compound, symmetry, case, method, density of states within about 0.4 eV of the Fermi level [states/eV per atom]
cubic MnMoNbTa, "F4̄3m, No. 216", -, WC, 0.692
orthorhombic NiSi, "Pmmn, No. 59", "C atom occupying a Si lattice site (CSi), 1/16 substitution", DFT-PBEsol, 0.289